First-principles data

According to MACE-MPA-0 (machine-learned potential), Co2NiPd3 [P3m1] has an elastic stiffness constant C44 of 54.15 GPa, a ν (Hill average) of 0.327, a longitudinal wave speed cL in a polycrystal of 4.983 km s⁻¹, a polycrystalline transverse sound velocity of 2.528 km s⁻¹ and an elastic Debye temperature θD of 354.7 K.